DFT results

Within harmonic transition-state theory on RPBE//rev-vdW-DF2, N2H4* → NH2NH* + H* over Mo(110) carrying 1.1 PhMe/nm² (1.75 nm² surface supercell) is found to have a log₁₀ of the forward rate constant kf (s⁻¹) at 200 °C of 8.1, a log₁₀ of the forward rate constant kf (s⁻¹) at 300 °C of 8.9, a log₁₀ of the forward rate constant kf (s⁻¹) at 400 °C of 9.5 and a log10 of the reverse rate coefficient in s⁻¹ per surface site at 300 °C, for unit coverages of the reacting species of -2.5. Within harmonic transition-state theory on optB88-vdW//rev-vdW-DF2, bond scission in Rh(CH2CHCH2)3* to give Rh(CH2CHCH2)2* and CH2CHCH2* on Rh(211) with a pre-existing NH adlayer of density 7.9 nm⁻² (1.78 nm² surface supercell) (remark: the same calculation in rev-vdW-DF2 missed its lab check on clean surfaces' barriers; an adsorbed state may be short-lived; may be too fast, as any rise to the separated fragments isn't counted) is found to have a log₁₀ of the forward rate constant kf (s⁻¹) at 200 °C of 11.2, a log₁₀ of the forward rate constant kf (s⁻¹) at 300 °C of 11.6 and a log₁₀ of the forward rate constant kf (s⁻¹) at 400 °C of 11.8. the elementary step AlCl2I* → AlCl2* + I* on the Al/Cu-terminated θ-CuAl2(101) surface was studied in harmonic transition-state theory on r²SCAN+rVV10//rev-vdW-DF2 (remark: the same calculation in rev-vdW-DF2 missed its lab check on barriers), where its log₁₀ of the forward rate constant kf (s⁻¹) at 200 °C equals 11.3, its log₁₀ of the forward rate constant kf (s⁻¹) at 300 °C equals 11.5, its log₁₀ of the forward rate constant kf (s⁻¹) at 400 °C equals 11.6, its log10 of the reverse rate coefficient in s⁻¹ per surface site at 300 °C, for unit coverages of the reacting species equals 9.8 and its log10 γ at 300 °C, γ = reaction probability per gas-surface collision equals 0.0. CH2C(ads) → CH2(ads) + C(ads) on Al-terminated NiAl(100) was studied in harmonic transition-state theory on rev-vdW-DF2 (remark: this method missed its lab check on barriers), where its log₁₀ of the forward rate constant kf (s⁻¹) at 200 °C equals -1.4, its log₁₀ of the forward rate constant kf (s⁻¹) at 300 °C equals 1.1, its log₁₀ of the forward rate constant kf (s⁻¹) at 400 °C equals 2.9 and its log10 of the reverse rate coefficient in s⁻¹ per surface site at 300 °C, for unit coverages of the reacting species equals -6.4. Within harmonic transition-state theory on optB88-vdW//rev-vdW-DF2, the reaction Ru(dmbd)(CO)3* → Ru(CH3C(CH)C(CH2)CH3)(CO)3* + H* on Al/Ru-terminated RuAl(110) (dmbd: 2,3-dimethylbutadiene) (remark: the same calculation in rev-vdW-DF2 missed its lab check on barriers) is found to have a log₁₀ of the forward rate constant kf (s⁻¹) at 200 °C of 11.0, a log₁₀ of the forward rate constant kf (s⁻¹) at 300 °C of 11.5, a log₁₀ of the forward rate constant kf (s⁻¹) at 400 °C of 11.8, a log10 of the reverse rate coefficient in s⁻¹ per surface site at 300 °C, for unit coverages of the reacting species of 1.6 and a log10 γ at 300 °C, γ = reaction probability per gas-surface collision of 0.0. the reaction CF3C(O)CC(CF3)O* → CF2C(O)CC(CF3)O* + F* on Al/Cu-terminated η2-CuAl(001) (axes b < c < a) was studied in harmonic transition-state theory on optB88-vdW//rev-vdW-DF2 (remark: the same calculation in rev-vdW-DF2 missed its lab check on barriers), where its log₁₀ of the forward rate constant kf (s⁻¹) at 200 °C equals 11.1, its log₁₀ of the forward rate constant kf (s⁻¹) at 300 °C equals 11.4, its log₁₀ of the forward rate constant kf (s⁻¹) at 400 °C equals 11.5 and its log10 of the reverse rate coefficient in s⁻¹ per surface site at 300 °C, for unit coverages of the reacting species equals -6.9. Ir(100): cyclo[CH2CH2CH2CH2CH2CH2CHCH]* → cyclo[CH2CH2CH2CHCH2CH2CHCH]* + H* was studied in harmonic transition-state theory on r²SCAN+rVV10//rev-vdW-DF2 (remark: the same calculation in rev-vdW-DF2 missed its lab check on barriers), where its log₁₀ of the forward rate constant kf (s⁻¹) at 200 °C equals 8.4, its log₁₀ of the forward rate constant kf (s⁻¹) at 300 °C equals 9.1, its log₁₀ of the forward rate constant kf (s⁻¹) at 400 °C equals 9.6, its log10 of the reverse rate coefficient in s⁻¹ per surface site at 300 °C, for unit coverages of the reacting species equals 5.2 and its log10 γ at 300 °C, γ = reaction probability per gas-surface collision equals 0.0. Within harmonic transition-state theory on rev-vdW-DF2, the elementary step N2H4* → NH2NH* + H* on PF3-covered Ru(0001) with 2.9 preadsorbed PF3 per nm² (1.02 nm² surface supercell) (remark: this method missed its lab check on clean surfaces' barriers) is found to have a log₁₀ of the forward rate constant kf (s⁻¹) at 200 °C of 5.0, a log₁₀ of the forward rate constant kf (s⁻¹) at 300 °C of 6.5, a log₁₀ of the forward rate constant kf (s⁻¹) at 400 °C of 7.5 and a log10 of the reverse rate coefficient in s⁻¹ per surface site at 300 °C, for unit coverages of the reacting species of 0.6. Within harmonic transition-state theory on RPBE//rev-vdW-DF2, the reaction Al(iPr-amd)(CH3)2* → Al(CH3)2* + iPr-amd* on Al-terminated Ni2Al3(10-11) (iPr-amd: N,N'-diisopropylacetamidinate) (remark: the saddle has no imaginary mode on a rigid slab; the barrier may be far too high, as the path may not begin at the reactant's lowest pose; the saddle is mainly another motion than the bond's breaking; the reactant is unbound in this method, so this means little) is found to have a log₁₀ of the forward rate constant kf (s⁻¹) at 200 °C of 10.8, a log₁₀ of the forward rate constant kf (s⁻¹) at 300 °C of 11.3 and a log₁₀ of the forward rate constant kf (s⁻¹) at 400 °C of 11.7. Within harmonic transition-state theory on r²SCAN+rVV10//rev-vdW-DF2, hydrogen loss from adsorbed CH2CHCH (CH2CHCH* → CHCHCH* + H*) on the Ni/Si-terminated NiSi(010) slab with bulk axes b < a < c (remark: the same calculation in rev-vdW-DF2 missed its lab check on barriers) is found to have a log₁₀ of the forward rate constant kf (s⁻¹) at 200 °C of 3.4, a log₁₀ of the forward rate constant kf (s⁻¹) at 300 °C of 5.2, a log₁₀ of the forward rate constant kf (s⁻¹) at 400 °C of 6.5 and a log10 of the reverse rate coefficient in s⁻¹ per surface site at 300 °C, for unit coverages of the reacting species of 4.8. the dissociation of adsorbed SiHI into adsorbed SiI and H on the Co/Si-terminated CoSi2(110) surface was studied in harmonic transition-state theory on RPBE//rev-vdW-DF2, where its log₁₀ of the forward rate constant kf (s⁻¹) at 200 °C equals 13.0, its log₁₀ of the forward rate constant kf (s⁻¹) at 300 °C equals 13.1, its log₁₀ of the forward rate constant kf (s⁻¹) at 400 °C equals 13.1 and its log10 of the reverse rate coefficient in s⁻¹ per surface site at 300 °C, for unit coverages of the reacting species equals 7.5.